DFT results

| formula | space group | system | method | result |
|---|---|---|---|---|
| alpha-Ga$_{2}$O$_{3}$ | #167 | sodium-for-gallium substitution (Na$_{\mathrm{Ga}}$) | HSE | d$_{min}$(Na–O), q = +4 2.04 Å; displacement of Na from the lattice site in charge state +4 0.49 Å; d$_{min}$(Na–O), q = +2 2.04 Å; displacement of Na from the lattice site in charge state +2 0.23 Å; d$_{min}$(Na–O), q = +1 2.07 Å; displacement of Na from the lattice site in charge state +1 0.36 Å |
| anatase TiO$_{2}$ | #141 | sodium interstitial defect (Na$_{\mathrm{i}}$) | DD-RSH-CAM | d$_{min}$(Na–O), q = +1 2.05 Å |